Ti6NiAs2, (10-10) thin film, approximately 12 Å thick, indexed in the ordered unit cell, with Zr on the outermost Ti sites; DFT-HSE06; near-Fermi-level density of states (DOS, window half-width ≈ 0.2 eV) 0.455 states/eV per atom; degree of spin polarisation around EF 8.42 %; maximum spin magnetic moment on a single atom 0.444 μ_B
HfWO4 (C2/m); DFT-r2SCAN; E_f -2.75 eV/atom
tetragonal AcZnPO (No. 129), (100) slab, 14.3 Å thick film; HISS; valence band maximum below the vacuum level 4.25 eV
Co, (0001) thin film, approx. thickness 10 Å, Fe instead of the outermost Co; DFT-r2SCAN; net magnetization 2.20 μB/atom
YTiSi2O7 (C2), neutral Si vacancy, 33-atom cell; r2SCAN+D3(BJ); total spin magnetic moment of the cell 1 μ_B; maximum spin magnetic moment on a single atom 0.585 μ_B
Mg3BN3 (P63/mmc), W substituting for Mg (3-fold site), 1 in 24; AM05 (remark: doubtful: it includes the strain energy of another functional's geometry); ΔE_sub 4.35 eV
monoclinic Zr4ZnO2 (No. 11), neutral Zn_{i} defect, 28-atom supercell, referenced to the pure elements; PET-OMat-S (machine-learned potential); ΔEf 3.38 eV
trigonal Co7Ge3Si (No. 156); DFT-PBEsol; near-Fermi-level density of states (DOS, window half-width ≈ 0.4 eV) 1.170 states/eV per atom; degree of spin polarisation around EF -23.34 %; maximum spin magnetic moment on a single atom 0.968 μ_B